Crystal  Symmetry  Method  Modulus of rigidity [GPa]  E-modulus [GPa]
orthorhombic CuRh2O6  Pnnm, No. 58  r2SCAN  91  237